First-principles data

* α-cristobalite SiO2(101) with 4.9 single silanols per nm², band of the antisymmetric C-H stretch of CH3 bonded to N (the 2nd highest in wavenumber of 3 such; one mode per cell) at the reacting site after the step O-H* + Mo(NtBu)2(NMe2)2 → O-Mo(NtBu)2(NMe2)* + HNMe2, 1.6 nm² cell: rev-vdW-DF2 (remark: the product may have lower forms) mean length of the stretching bonds 1.102 Å
* β-phase Si3N4 (0001) surface with areal densities of 6.0 NH2/nm² and 6.0 NH/nm², band of the antisymmetric Si-C stretch of CH3 bonded to Si (mixed with the rock of CH3 bonded to Si; skeletal bend at Si bonded to two C, Cl and N; one mode per cell) at the reacting site after the step N-H* + SiMe3Cl → N-SiMe2Cl* + CH4, 1.5 nm² surface cell: PBEsol (remark: the product may have lower forms) mean length of the stretching bonds 1.863 Å